orthorhombic MgTa2S4 (space group Imm2) (at 300 K) was studied in DFT-r2SCAN, where its force from third-order IFCs as % of that from second-order IFCs at classical thermal displacements equals 14, its percentage share of four-phonon interactions in the scattering of heat-conducting phonons equals 6 and its coherence contribution to lattice thermal conductivity in percent equals 1.
Within DFT-r2SCAN, monoclinic Ti2O(PO4)2 (space group C2/m) (at 600 K) is found to have a force from third-order IFCs as % of that from second-order IFCs at classical thermal displacements of 19, a percentage share of four-phonon interactions in the scattering of heat-conducting phonons of 25 and a coherence contribution to lattice thermal conductivity in percent of 34.
orthorhombic ZnAlON (space group Pmc2_1) (at 600 K) was studied in DFT-r2SCAN, where its force from third-order IFCs as % of that from second-order IFCs at classical thermal displacements equals 22, its percentage share of four-phonon interactions in the scattering of heat-conducting phonons equals 17 and its coherence contribution to lattice thermal conductivity in percent equals 3.
Within DFT-r2SCAN, rhombohedral Ba2Zr7O16 (space group R-3) (at 600 K) is found to have a force from third-order IFCs as % of that from second-order IFCs at classical thermal displacements of 19, a percentage share of four-phonon interactions in the scattering of heat-conducting phonons of 8 and a coherence contribution to lattice thermal conductivity in percent of 32.
Within DFT-r2SCAN, tetragonal YBi2O4Br (space group P4/mmm) (at 600 K) is found to have a force from third-order IFCs as % of that from second-order IFCs at classical thermal displacements of 21, a percentage share of four-phonon interactions in the scattering of heat-conducting phonons of 18 and a coherence contribution to lattice thermal conductivity in percent of 10.
Within DFT-r2SCAN, rhombohedral La6TeO12 (space group R-3) (at 600 K) is found to have a force from third-order IFCs as % of that from second-order IFCs at classical thermal displacements of 21, a percentage share of four-phonon interactions in the scattering of heat-conducting phonons of 9 and a coherence contribution to lattice thermal conductivity in percent of 21.
Ba3SrSi2 (space group Pmc21) (at 600 K) was studied in DFT-r2SCAN, where its force from third-order IFCs as % of that from second-order IFCs at classical thermal displacements equals 27, its percentage share of four-phonon interactions in the scattering of heat-conducting phonons equals 16 and its coherence contribution to lattice thermal conductivity in percent equals 33.
Within DFT-r2SCAN, Rh2O3(II)-type Al2O3 (at 600 K) is found to have a force from third-order IFCs as % of that from second-order IFCs at classical thermal displacements of 15, a percentage share of four-phonon interactions in the scattering of heat-conducting phonons of 7 and a coherence contribution to lattice thermal conductivity in percent of 15.
Zn2GeAs4 (space group Pnma) (at 600 K) was studied in DFT-r2SCAN, where its force from third-order IFCs as % of that from second-order IFCs at classical thermal displacements equals 25, its percentage share of four-phonon interactions in the scattering of heat-conducting phonons equals 12 and its coherence contribution to lattice thermal conductivity in percent equals 10.
Within DFT-r2SCAN, monoclinic Ca2PtAlO6 (space group P2_1/c) (at 300 K) is found to have a force from third-order IFCs as % of that from second-order IFCs at classical thermal displacements of 15, a percentage share of four-phonon interactions in the scattering of heat-conducting phonons of 6 and a coherence contribution to lattice thermal conductivity in percent of 5.
Within DFT-r2SCAN, orthorhombic Sr2PN3 (space group Cmce) (at 600 K) is found to have a force from third-order IFCs as % of that from second-order IFCs at classical thermal displacements of 20, a percentage share of four-phonon interactions in the scattering of heat-conducting phonons of 9 and a coherence contribution to lattice thermal conductivity in percent of 11.
cubic TaMnCoAl (space group F-43m) (at 300 K) was studied in DFT-r2SCAN, where its force from third-order IFCs as % of that from second-order IFCs at classical thermal displacements equals 9, its percentage share of four-phonon interactions in the scattering of heat-conducting phonons equals 1 and its coherence contribution to lattice thermal conductivity in percent equals 0.00.